According to PBEsol on rescaled r2SCAN geometries, an isolated 1.14 nm thick (110) slab of tungsten silicide in I4/mmm, no. 139 (5 atomic layers, with 5.6 H atoms/nm² adsorbed in an ordered layer on the top face) (remark: not checked against measurements) has a surface binding energy per adsorbed H atom with respect to ½ H2 (negative if favourable, not ZPE-corrected) of -0.63 eV. At the DFT (PBEsol) level, an isolated 1.19 nm thick (0001) slab of cobalt metal in P63/mmc, no. 194 (6 atomic layers, with 9.6 H atoms/nm² adsorbed in an ordered layer on the top face) (remark: not checked against measurements) shows a surface binding energy per adsorbed H atom with respect to ½ H2 (negative if favourable, not ZPE-corrected) of -0.73 eV. At the PBEsol on rescaled r2SCAN geometries level, a free-standing 1.14 nm thick (110) film of Cu in Fm-3m (9 atomic layers, with 5.5 H atoms/nm² adsorbed in an ordered layer on the top face) (remark: not checked against measurements) shows a surface binding energy per adsorbed H atom with respect to ½ H2 (negative if favourable, not ZPE-corrected) of -0.24 eV.